When Ge1 Pb3 Sn2 Te6 (P1) is calculated with r2SCAN, the transverse elastic wave velocity in the polycrystal is 1.581 km/s and the Debye temperature from elastic constants is 161.8 K.
We ran r2SCAN+rVV10 on Cd1 Ga1 Na1 O4 Zn1 (I-4) (remark: doubtful: it relaxed to a cell whose proportions differ from the given one's by over 8%) and found that its atomic volume is 13.0 Å³/atom.
We ran LDA on CaMgBiCl (R-3m) and found that its electron effective mass is 0.33 m_0.
When As2 Ba3 H3 Mg3 Sb1 (R3) is calculated with DD-r2SCANH, the calculated bandgap is 2.78 eV.
We ran rev-vdW-DF2 on ScZrRh$_2$ intermetallic (Fm-3m) and found that its softest optical mode frequency at q = 0 (negative if unstable) is 123.6 1/cm.
When scandium gallium aluminum nitride (ScGaAlN$_3$) (Imm2) is calculated with TASK, the calculated smallest direct gap is 3.055 eV.
We ran r2SCAN+D3(BJ)-ATM on Ca2 S2 Te2 Th1 (Cmmm) and found that its heat of formation is -2.00 eV per atom.
We ran DD-RSH-CAM on MnAl2S2Se2 (P1) and found that its calculated bandgap is 4.00 eV.
We ran GFN1-xTB (tight binding) on Ge6 Pb1 Si1 (I-4) ((001) in-plane biaxial strain of +3%, no out-of-plane cell relaxation) and found that its calculated bandgap is 0.00 eV.
We ran PBEsol on Ir$_2$RhCu intermetallic (Pmm2) and found that its atomic volume is 13.3 Å³/atom.
We ran r2SCAN on YInSe2 (R-3m) (on the lattice of ScInSe2) and found that its calculated bandgap is 0.39 eV.
We ran HSE06+BSE on wurtzite SiC ((11-20) biaxial strain, ε = +0.8%) and found that its refractive index n at 589 nm with electron-hole interaction is 2.721. When unstrained SiC (2H, P63mc) is measured, the refractive index is 2.6686 (at 500 nm).
When rock-salt GaTe (Fm-3m) (-3% uniaxial deformation along [111]) is calculated with WC, the calculated bandgap is 0.00 eV. In the lab, unstrained GaTe (layered, C2/m) shows a band gap of 1.66 eV (300 K).
When scheelite-type LuVO4 (I41/a) is calculated with PBEsol, the softest optical mode frequency at q = 0 (negative if unstable) is 111.2 1/cm, the κ$_l$,avg (300 K) is 5.522 W/(m·K), the lattice thermal conductivity perpendicular to the c axis at room temperature is 5.852 W/(m·K), the κ$_L$ along the c axis at room temperature is 4.862 W/(m·K) and the Tr(κ$_L$)/3 at room temperature with zero isotopic mass variance is 5.524 W/(m·K). In experiments on LuVO4 (I41/amd), the thermal conductivity is 8 W/(m K) (single crystal, along c, undoped, approximate literature average) and the thermal conductivity is 7.5 W/(m K) (single crystal, along a, undoped, approximate literature average).
We ran PBEsol on Cu2 Ni1 Se4 Si1 (Fmm2) and found that its atomic volume is 19.7 Å³/atom.
When NiAg$_5$ intermetallic (Cmmm) ((001) biaxial strain, ε = +1.5%) is calculated with EAM (force field) (remark: without LO-TO splitting), the ω$_{max}$(Γ) is 185 1/cm.
When B2 Nb4 O1 Sn1 (P-6m2) is calculated with SOGGA, the atomic volume is 13.7 Å³/atom.
When Ti$_6$PdCu intermetallic (Pm-3) is calculated with PET-OMAD-S (machine-learned potential), the compression modulus is 123 GPa.
We ran Stillinger-Weber (force field) on Hg5 Se4 Te1 (R3m) (+2.4% uniaxial deformation along [0001]) and found that its softest optical mode frequency at q = 0 (negative if unstable) is 24.21 1/cm.
When Mg5 Se1 Te4 (I-4m2) ((001) in-plane biaxial strain of -3%, no out-of-plane cell relaxation) is calculated with HSE06, the calculated smallest direct gap is 3.205 eV.
When 15R-ZnS (R3m) ((0001) in-plane biaxial strain of +1.6%, no out-of-plane cell relaxation) is calculated with r2SCAN, the average nearest-neighbor distance is 2.354 Å, the shortest center-to-vertex distance in the S coordination polyhedron is 2.350 Å and the d$_{max}$ from S to its first coordination shell is 2.362 Å.
When indium aluminum nitride (InAl$_2$N$_3$) (P-3m1) (uniaxial ε_[11-20] = +1.6%, ε$_⊥$ = 0) is calculated with optB88-vdW, the calculated smallest direct gap is 2.588 eV.
We ran r2SCAN on potassium silver telluride (KAgTe) (P-62m) and found that its electronic density of states near the Fermi level (within about 0.4 eV) is 0.155 states/eV per atom.
When MoCdInF6 (P312) is calculated with evGW0@r2SCAN, the calculated bandgap is 4.30 eV.